Computed values

formula & symmetry & case & theory & remark & work function [eV] \\
\hline
Hf3ZrC2Sn2 & P3m1 & (11-20) surface, 8.3 Å film & hybrid DFT (HSE06) & - & 3.64 \\
TaWC2 & - & (11-20) slab, thickness ≈ 7 Å & DFT (r2SCAN) & - & 4.44 \\
Y5Te & - & (110) slab, approximately 13 Å thick, with La on the outermost Y sites & DFT-PBEsol & - & 2.94 \\
RhNi3(1 1 1) surface & Pm-3m, cubic & film 8.2 angstroms in thickness & hybrid DFT (HSE06) & doubtful: the run may have ended in a false, metastable or unconverged electronic or spin state & 4.25 \\
LaRhAsO(1 0 0) surface & P4/nmm, tetragonal & film 6.1 angstroms in thickness & DFT (r2SCAN) & - & 3.59 \\
NiCuAl3(11-20) surface & R3m, rhombohedral & film 8.3 angstroms in thickness & mBEEF & - & 4.43 \\
CrRh8(1 0 0) surface & I4/mmm, tetragonal & film 8.0 angstroms in thickness & hybrid DFT (HSE06) & - & 4.21 \\
ScZrRuIr & F-43m & (110) surface, 6.8 Å film & hybrid DFT (HSE06) & - & 4.24 \\
Mn2ZnC & P63/mmc & (10-10) surface, 7.3 Å film & hybrid DFT (HSE06) & - & 3.61 \\
W2Mo(0 0 1) surface & Cmcm, orthorhombic & film 6.7 angstroms in thickness & DFT (r2SCAN) & - & 4.86 \\
MgLaPt2Al2(10-10) surface & P-3m1, trigonal & film 11.4 angstroms in thickness & DFT (r2SCAN) & - & 4.34 \\
Mn2B(0 1 0) surface & Fddd, orthorhombic & film 5.3 angstroms in thickness & DFT (LDA) & doubtful & 3.92 \\